Computed values

- Cs3P2Br4Cl5 in P1: DFT-PBEsol volume 30.5 Å³ per atom
- L21 Co2FeAl, nickel dopant on an iron site, on 1 of 8 sublattice sites: DFT-PBE (remark: doubtful: the average over energy may be far from the value at the Fermi level itself, and can even change the other way) spin polarisation near the Fermi level -9.26 %
- GeSiCSn in R3m, (11-20) surface, 5.7 Å film: DFT-r2SCAN surface energy 1.31 J/m²
- cristobalite-like germanium(IV) selenide(110) surface in I-42d, 8.1 Å slab: DFT-PBEsol mean distance to the nearest neighbour 2.298 Å, distance between the film's outermost nuclei 8.004 Å, shortest distance between two atoms 2.165 Å
- beta-trisilicon tetranitride(0001) surface, 7.3 Å slab: DFT-PBE mean distance to the nearest neighbour 1.693 Å, distance between the film's outermost nuclei 6.445 Å, shortest distance between two atoms 1.618 Å
- wurtzite cadmium(II) sulfide(10-10) surface, 14.6 Å slab: DFT-r2SCAN surface energy 0.42 J/m²
- hexagonal close-packed aluminium(0001) surface, 11.7 Å slab: DFT-PBEsol surface energy 0.90 J/m² [experiment: Al (Fm-3m): mean surface energy 0.98 J/m² (solid-vapor surface)]
- TaWMo in I4mm, neutral Mo-on-W antisite, 27-atom cell, from the pure elements: DFT-PBEsol defect formation energy -0.06 eV
- monoclinic ScTaO4 (scandium orthotantalate) in C2/c, neutral missing oxygen atom (4-fold site), 24-atom host supercell, chemical potentials taken from the elemental phases: r²SCAN+rVV10 (remark: doubtful: it includes the strain energy of another functional's geometry) defect formation energy 6.29 eV
- monoclinic Mg2SnBr6 in C2/m, 2D form, layer number N = 1: PBE+D3(BJ) electron affinity 3.41 eV
- rhombohedral Ge5Si9 in R3m, phosphorus dopant on a germanium site (site 1 of 5), on 1 of 15 sublattice sites: AM05 (remark: doubtful: it includes the strain energy of another functional's geometry) substitution energy 0.39 eV
- trigonal Sn2SiGe3 in P3m1: DFT (LDA) (remark: doubtful: it includes the strain energy of another functional's geometry) energy of formation 0.08 eV per atom
- matlockite-type BaFI(100) surface in P4/nmm, 13.8 Å slab: DFT-PBE surface energy 0.36 J/m²
- bcc elemental iron(111) surface in Im-3m, 4.0 Å slab: DFT-PBEsol mean distance to the nearest neighbour 2.288 Å, distance between the film's outermost nuclei 3.044 Å, shortest distance between two atoms 2.260 Å
- orthorhombic TiSiGe(110) surface in F222, 8.5 Å slab: DFT-r2SCAN (remark: doubtful: it includes the strain energy of another functional's geometry) surface energy 1.93 J/m²
- trigonal InSc5N5Sb in P3m1, magnesium dopant on a scandium site (site 5 of 5), on 1 of 15 sublattice sites: DFT-PBEsol density of states within about 0.4 eV of the Fermi level 0.166 states/eV per atom
- ZnAs in Pbca, (001) surface, 11.5 Å film: PBEsol+U ionization potential 4.79 eV
- RhO2 in P42/mnm, N substituting for O, 1 in 16: optB88-vdW (remark: doubtful: it includes the strain energy of another functional's geometry) substitution energy 2.15 eV
- MnRhP4 in P2/m, (110) surface, 4.8 Å film: DFT-r2SCAN (remark: doubtful) surface energy 0.84 J/m²
- B8N4AsP3 in R3m: DFT-PBEsol energy of formation -0.24 eV per atom
- 4H-elemental silver(0001) surface, 16.9 Å slab: DFT-PBEsol density of states within about 0.2 eV of the Fermi level 0.291 states/eV per atom
- orthorhombic Ga2AlAs3(100) surface in Imm2, 8.0 Å slab: DFT (LDA) electron affinity 4.29 eV
- rhombohedral ordered Cd0.5Hg0.5Te(11-20) surface in R3m, 9.4 Å slab: DFT (LDA) (remark: doubtful: it includes the strain energy of another functional's geometry) surface energy 0.29 J/m²
- HfPtS4 in P2/m, sheet, 1 layer: DFT-PBEsol ionization potential 5.99 eV